{"compound": "product complex of the gas-phase ligand exchange Pt(CH3)2(cod) + SiCl4 → Pt(CH3)(cod)Cl + SiCl3CH3", "system": "singlet; cod: 1,5-cyclooctadiene", "method": "ωB97X-D3(BJ)", "scissile Pt–C bond distance [angstrom]": 4.47, "Mayer bond order (MBO) of the Pt–C bond cleaved during the reaction": 0.00, "scissile Si–Cl bond distance [angstrom]": 4.45, "Mayer bond order (MBO) of the Si–Cl bond cleaved during the reaction": 0.00, "Pt-Cl bond distance (bond that forms during the reaction) [angstrom]": 2.31, "Mayer bond order of the new Pt–Cl bond made by the reaction": 0.74}
{"compound": "the transition state of the gas-phase ligand exchange Pt(CH3)3Cp + GeH4 → PtH(CH3)2Cp + GeH3CH3", "system": "singlet path", "method": "ωB97X-D3(BJ)", "breaking Pt–C bond length [angstrom]": 2.17, "breaking-bond Pt-C MBO": 0.75, "breaking Ge–H bond length [angstrom]": 1.85, "breaking-bond Ge-H MBO": 0.33, "Pt···H separation in the nascent bond [angstrom]": 1.61, "Mayer's bond order for the nascent platinum-hydrogen bond": 0.53}
{"compound": "Pt(CH3)2(cod)(g) + Al(CH3)2Cl(g) → Pt(CH3)(cod)Cl(g) + Al(CH3)3(g)", "system": "cod: 1,5-cyclooctadiene", "method": "ωB97X-D3(BJ)", "r(Pt–C) of the reacting bond in the first reactant [angstrom]": 2.06, "Mayer bond order of the reacting Pt-C bond in the first reactant": 0.93, "q(Pt) (Hirshfeld, reactant 1) [e]": 0.36, "internuclear distance of the reacting Al–Cl bond in the second reactant [angstrom]": 2.11, "Mayer bond order in reactant 2 of the Al–Cl bond involved in the reaction": 1.14, "Hirshfeld charge on Al in the second reactant [e]": 0.58}